thermal ALD cycle WOCl4/purge/CH3CH2I/purge/H2/purge for W growth on W(110), doses: 10 Pa for 2 s then 100 Pa for 10 s then 100 Pa for 10 s, with 5 s purges
functional: a mean-field microkinetic model on rev-vdW-DF2 (worse than guessing on published processes)
remark: this model missed its lab check; by-products leave only because the model's crowding weakens their binding; self-limited growth, with solid WC favoured
net growth per cycle of tungsten at a deposition temperature of 400 °C: 0.31 atoms/nm²